- LaHf2Ir2 (I4/mmm), (100) surface plane, 4.5 Å film: vdW-DF D(E) averaged from about 0.2 eV below to about 0.2 eV above EF 1.066 states/eV per atom